Within r2SCAN, the B–N complex (BSi–NO) in sinoite (Si₂N₂O) (charge state +2) (remark: the ground state's spin is unsure; the vacancy's electrons may be shared out unevenly) is found to have a Bader charge of Si (mean over 3 atoms 3.2 Å from the defect's centre) of 3.12 e, a Bader charge of O (one atom 3.3 Å from the defect's centre) of -1.62 e, a Bader charge of Si (one atom 3.4 Å from the defect's centre) of 3.13 e, a Bader charge of N (one atom 3.4 Å from the defect's centre) of -2.31 e, a Bader charge of N (mean over 2 atoms 3.5 Å from the defect's centre) of -2.28 e and a Bader charge of N (one atom 3.8 Å from the defect's centre) of -2.28 e.
Within r²SCAN on HSE06 geometries, P substituting for O (PO) in corundum (Al₂O₃) (charge 0, spin 1/2, about C2 symmetry, nucleus: Al with 6 O at 1.86 to 1.97 Å, 4.71 Å from the atom with the most spin, mean of 2 alike) is found to have a quadrupole coupling eQVzz/h of ²⁷Al of 1.86 MHz and a net spin on the atom (in its Voronoi cell) of 0.005 electrons.
Within PBEsol ΔSCF on r²SCAN+rVV10 geometries, a Cl atom (bonded to Si of the surface; one of 3 alike) of reacted NbCl5 (split into Cl2Nb (on Si) and 3 × Cl (on Si)) on adsorbate-free Si(100) with buckled Si-Si dimers in a p(2×2) arrangement (coverage 0.85 × 10¹⁴ cm⁻²) (remark: its lab check passed, but had no case like this; other products may be lower) is found to have a core-level Cl 2p3/2 binding energy (from the vacuum level of the adsorbate-free surface, calibrated to one measured line) of 203.85 eV.
A Hf atom (in C2H5Cl2HfO2; bonded to 2 O and 2 Cl, and to 2 O of the surface) of the adsorbed product of the step O-HfCl3* + glycol → O-HfCl2(OCH2CH2OH)* + HCl (earlier: HfCl4 binds at O-H and loses Cl as HCl) on low-cristobalite SiO₂ (101) facet terminated by single silanols at 4.9/nm² (coverage 0.61 × 10¹⁴ cm⁻²) was studied in r²SCAN on r²SCAN+rVV10 geometries (remark: the product may have lower forms), where its Bader charge of Hf (ground state) equals 2.56 e, its Bader charge of Hf (with the core hole, counting its charge) equals 2.65 e and its adsorbate's gain of Bader electrons with the core hole (which overstates the charge transfer) equals 0.29.
a freestanding (211)-oriented antipolar Pbca HfO₂ thin film with a thickness of 3 cation layers (indices defined for lattice constants 10.0, 5.2, 5.0 Å, nothing adsorbed) was studied in r²SCAN+rVV10 (remark: not checked against measurements; the k-mesh can miss a band edge), where its electron affinity (from the bulk band edge, mean of both faces) equals 2.74 eV.
An In atom (bonded to 5 O; 3.27 Å from the defect) at interstitial H (charge -1; as a hydroxyl; nearest metals Zn at 2.5 Å, In at 2.7 Å, Zn at 2.7 Å, In at 3.0 Å and Ga at 3.1 Å) in amorphous mixed oxide of indium, gallium and zinc in the atomic proportions 2:2:1 was studied in LAK on r²SCAN geometries (remark: such values missed their lab check, which had only other elements; a learned potential made the glass; metals trap two of the electrons, and in HSE06 such forms are almost never as stable as charge +1), where its quadrupole coupling C_Q of ¹¹⁵In equals 124 MHz.
Ni substituting for Ga (NiGa) in GaAs (total magnetization (μB): 2 for q = -1, 1 for q = -2) was studied in HISS (remark: such values missed their lab check), where its emission width at 0 K (electron capture at charge -1) equals 0.11 eV and its emission width at 0 K (hole capture at charge -2) equals 0.12 eV.
Within r2SCAN, an O atom (bonded to 4 Zn; 3.01 Å from the defect) at an O vacancy holding one H (charge -1; as H on metal; the missing O was bonded to 4 Zn; nearest metals Zn at 1.6 Å, Zn at 1.8 Å, Zn at 1.9 Å, Zn at 2.1 Å and Zn at 2.9 Å) in non-crystalline Ga-Zn oxide of metal composition Ga:Zn = 1:2 (remark: such values missed their lab check; a learned potential made the glass; it may ionize in a larger cell; metals trap two of the electrons, and in HSE06 such forms are almost never as stable as charge +1) is found to have a quadrupole coupling C_Q of ¹⁷O of -2.53 MHz and a field-gradient asymmetry η of 0.45.
O in place of N at the 180° domain wall on (21-30) in wurtzite GaN (an IDB* with a kink every 2½ cells, whose step moves those kinks, charge +1, one defect per 87 Å² of wall) was studied in r²SCAN+rVV10 (remark: not checked against measurements; uncorrected for its images' field, which can attract the wall), where its binding energy to the wall (positive if they attract) equals 0.198 eV and its size of its energy difference between the two domains equals 0.000 eV.
Within DLPNO-CCSD(T)/CBS//B3LYP-D4 plus ωB97M-V/SMD solvation, the aqueous cleavage of the Si-Sn bond of SiF3-SnH3 (a cluster model of SiGeSn) by OH⁻ (3 further explicit waters, etchant at 1 mol/L, associative path) (remark: this method missed its lab check; rough, as its top isn't a saddle) is found to have a Gibbs energy barrier at 25 °C (largest rise from the reactants or any minimum reached first) of 38.2 kJ/mol and a log10 of the Eyring rate per bond in s⁻¹ (25 °C, 1 mol/L of etchant) of 6.1.
Within r²SCAN+rVV10, N2O adsorbed on bare Ir(111) (coverage 0.98 per nm², reacted: split into N2 (on Ir) and O (on Ir), 1 N-O bond opened) (remark: this method missed its lab check; other products may be lower) is found to have a reactive adsorption energy from the gas (negative if exothermic) of -3.09 eV.
An In atom (bonded to 5 O and 1 H; to 6 O without the defect; 1.94 Å from the defect) at an O vacancy holding one H (charge -1; as H on metal; the missing O was bonded to 2 In and 1 Ga; nearest metals Ga at 1.7 Å, In at 2.1 Å, Zn at 2.7 Å, In at 3.4 Å and Zn at 3.5 Å) in amorphous In-Ga-Zn oxide (In:Ga:Zn = 4:2:3) was studied in r2SCAN (remark: not checked against measurements; a learned potential made the glass; it may ionize in a larger cell; metals trap two of the electrons, and in HSE06 such forms are almost never as stable as charge +1; includes a lasting rearrangement of the glass; without the cell's charged background, about 0.2 eV higher per unit of positive charge; with the core hole its sign may differ), where its initial-state In 1s binding-energy shift (relative to its element's mean in the defect-free film) equals 0.53 eV and its initial-state In 1s binding-energy shift (relative to the same atom without the defect) equals 0.52 eV.